Computed values

| Crystal | Space group | Case | Method | Remark | Result |
|---|---|---|---|---|---|
| C4H12F4O2Se2Sn2 | P-1, #2 | +2.4% uniaxial strain along [100], other dimensions held | HSE06+D3 | doubtful: the cell may not be fully relaxed | hole effective mass (harmonic mean over directions) 2.380 m₀; energy relative to the unstrained structure -0.118 meV atom⁻¹; tension-positive uniaxial stress 0.350 GPa |
| defect chalcopyrite HgGa2Se4 | - | +2% uniaxial strain along [001] | AM05 | - | hole effective mass (harmonic mean over directions) 0.244 m₀ |
| BaLaNiAsO6 | Cm, #8 | - | PBEsol | doubtful | hole effective mass (harmonic mean over directions) 3.462 m₀ |
| C13H10P4O5 | C2 | - | r²SCAN+D3(BJ) | doubtful | hole effective mass (harmonic mean over directions) 2.674 m₀ |
| C16H10ZnN4O2 | P-1, #2 | at 3 GPa | PBEsol+D3(BJ) | - | hole effective mass (harmonic mean over directions) 1.834 m₀ |
| RbK2Tl3I6 | C2/m, #12 | - | TASK | - | hole effective mass (harmonic mean over directions) 1.466 m₀ |
| Ga4Al3As7 | R3 | - | SOGGA | - | hole effective mass (harmonic mean over directions) 0.153 m₀ |
| La2S2HF | Ama2 | - | PBEsol | - | hole effective mass (harmonic mean over directions) 0.971 m₀; G_Hill 50.66 GPa; E_VRH 128.1 GPa; ω_max(Γ) of the simulation cell 1102 cm^-1; total-energy difference E − E(ordered P-6m2) 1.937 meV atom⁻¹; Poisson's ratio (Voigt–Reuss–Hill average) 0.264 |
| AgInSe2 | P42/m, #84 | -1% uniaxial strain along [100] | r2SCAN | doubtful | hole effective mass (harmonic mean over directions) 0.834 m₀ |
| ordered Sn0.75Ge0.25O2 | C222, #21 | - | BLYP | - | hole effective mass (harmonic mean over directions) 3.072 m₀ |
| Mg2AgGaTe3Se | Cc, #9 | - | AM05 | - | hole effective mass (harmonic mean over directions) 0.264 m₀ |
| Hg2Mg3Se4Te | Imm2, #44 | - | PBEsol | doubtful | hole effective mass (harmonic mean over directions) 0.199 m₀ |